Simulation summary

At the SCAN level, HgPbTeSe in Pmm2 (remark: doubtful: it includes the strain energy of another functional's geometry) shows a mixing energy relative to HgPbSe2 and HgPbTe2 in the P-4m2 structure of 0.844 meV per atom.